r²SCAN+rVV10 run on ordered Mg0.25Hg0.75Te (P-43m) finished: ΔHf = -0.4 eV per atom
r²SCANh run on Sc3AlTa4O16 (P-1) finished: ΔHf = -3.4 eV per atom
r2SCAN run on BaLa2MnN5 (I4/mcm) finished: ΔHf = -1.0 eV per atom
r2SCAN run on Na4Eu(CN2)3 (Im-3m) finished: ΔHf = -0.7 eV per atom
r2SCAN run on MoRu3BeSi2 (Pnma) finished: ΔHf = -0.4 eV per atom
r2SCAN run on ordered W0.75Mo0.25AlB (Imm2) finished: ΔHf = -0.4 eV per atom
r2SCAN run on Nb8InSb (R-3m) finished: ΔHf = -0.1 eV per atom
r2SCAN run on Mg6GaGe2 (P-62m) finished: ΔHf = -0.2 eV per atom
r2SCAN run on AuSbS2 (P21/c) finished: ΔHf = -0.2 eV per atom
r2SCAN run on LuHf3Pt4Sn4 (P-43m) finished: ΔHf = -1.1 eV per atom
r2SCAN run on ScTiB4 (P6/mmm) finished: ΔHf = -1.0 eV per atom
PBEsol run on Ba16NiZn2Si29 (Pmm2) finished: ΔHf = -0.4 eV per atom
r2SCAN run on TaNb5InSb (P4mm) finished: ΔHf = -0.1 eV per atom
r2SCAN run on Ta9MnFe10Sb10 (Pmm2) finished: ΔHf = -0.1 eV per atom
r²SCANh run on InAl2As3 (Cmc21) finished: ΔHf = -0.6 eV per atom
r²SCAN+D4 run on Y2Hg9Ge4F24 (P-3) finished: ΔHf = -2.4 eV per atom
r²SCAN+U run on Cr2TiV2O10 (P2_1/m) finished: ΔHf = -2.5 eV per atom
r2SCAN run on BeCdZn2P4 (P21) finished: ΔHf = -0.2 eV per atom
r2SCAN run on Rh4AgIn5 (P4/m), NSP calculation finished: ΔHf = -0.4 eV per atom
r2SCAN run on LaRu2RhB2 (Pmma) finished: ΔHf = -0.6 eV per atom
r2SCAN run on Li3PS4 (Pna2_1) finished: ΔHf = -1.1 eV per atom
r2SCAN run on Ta3Nb3O10F8 (Cm) finished: ΔHf = -3.2 eV per atom
r2SCAN run on YSb3Se6 (Pm) finished: ΔHf = -0.7 eV per atom
r2SCAN run on LiAuSb (F-43m) finished: ΔHf = -0.3 eV per atom